- NaYSeTe in I212121, -1.6% biaxial strain in the (001) plane: r²SCAN static relative permittivity 8
- AlN in Fm-3m: GGA-PBEsol theoretical band gap 4.5 eV [experiment: AlN (2H, P63mc): band gap = 6.2 eV (direct)]
- YLiI4 in C2/m: rVV10 (remark: without LO-TO splitting) highest optical phonon frequency at Γ 225 cm-1
- AlMoSi in Fdd2, lattice parameters set to TaAlSi values: GGA-PBEsol electron-phonon coupling strength λ 0.405, mean free path of electrons at 300 K 3.917 nm
- Y3Au2Ga in P4/mmm: MACE-MPA-0 (machine-learned potential) lowest optical-branch frequency at the BZ center (negative for an imaginary mode) 41.96 cm-1
- Rh2O3(II)-type In2O3, biaxial ε∥ = +1.5%, (010) plane: HSE06 theoretical band gap 2.4 eV [experiment: unstrained In2O3 (bixbyite, Ia-3): band gap = 2.7 eV (indirect, from optical absorption, approximate)]
- WTa4 in R-3m: HSE06 V/N 18 Å^3/atom
- BrF3 in Cmc2_1: HSE06+D3(BJ) lowest optical-branch frequency at the BZ center (negative for an imaginary mode) 54.93 cm-1